Within LDA, the (010) surface of Al2B3P5 (Cm) (3.4 Å film) is found to have an electron affinity of 4.36 eV. Within PBE, a (110) slab of InP (indium(III) phosphide) (12.6-Å-thick slab) is found to have an electron affinity of 4.19 eV. Experimentally, the (110) surface of InP (F-43m) has an electron affinity of 4.38 eV (single crystal, (110) face, photoelectric threshold minus gap). A film with its surfaces parallel to the (11-20) planes of GaSb (gallium antimonide) (thickness ≈ 8 Å) was studied in LDA, where its electron affinity equals 4.10 eV. Within PBEsol, a (10-10) slab of SiC (silicon carbide) (P63/mmc, no. 194) (4.9-Å-thick slab) is found to have an electron affinity of 5.77 eV. Measurements on SiC (4H, P63mc) find an electron affinity of 3.4 eV. an α-gallia(0001) slab (R-3c, no. 167) (9.0-Å-thick slab) was studied in r2SCAN+rVV10, where its electron affinity equals 3.59 eV. Experimentally, Ga2O3 (C2/m) has an electron affinity of 4 eV (approximate). Within HSE06, an isolated sheet of GeTe (germanium monotelluride) (Ibam, no. 72) (1L) is found to have an electron affinity of 4.44 eV. In the lab, GeTe (R3m) shows an electron affinity of 4.2 eV (2e+20 carriers per cm³, from Al-Al2O3-GeTe junction, tunnelling). Within PBE+D3(BJ), an ordered Sn0.5Ge0.5(001) slab (Pmma, no. 51) (d_slab = 6.3 Å, hydrogen termination) is found to have an electron affinity of 4.36 eV. an ordered Ge0.5Si0.5O2(010) slab (P21/c, no. 14) (8.7-Å-thick slab) was studied in PW91, where its electron affinity equals 5.55 eV. Within r2SCAN+rVV10, a (010) slab of gallium aluminum oxide GaAlO3 (Cc, no. 9) (5.6-Å-thick slab) is found to have an electron affinity of 3.64 eV. A (110) slab of hieratite (potassium silicofluoride) (8.8-Å-thick slab) was studied in PBE, where its electron affinity equals 1.66 eV. The (100) surface of Ga2AlAs3 (Imm2) (4.0 Å film) was studied in PBE, where its electron affinity equals 3.65 eV. Within PBEsol, the (11-20) surface of WAlN2 (P3m1) (5.9 Å film) is found to have an electron affinity of 3.56 eV.